Task: estimate the PET-OMAD-S (machine-learned potential) result for MgZn3S3Se (space group R3m).
Answer: average volume per atom 20.8 Å³/atom